DFT results

| crystal | space group | method | remark | hole eff. mass (directional harmonic avg.) [mₑ] |
|---|---|---|---|---|
| Al2WO6 | P-31m | WC | - | 0.800 |
| barium yttrium tantalate (Ba2YTaO6) | C2/m | PBEsol | doubtful | 6.137 |
| Ba2SnO4 | P21/m | PBEsol | doubtful | 1.983 |
| KNa2AsO4 | I-42m | HLE17 | doubtful | 5.638 |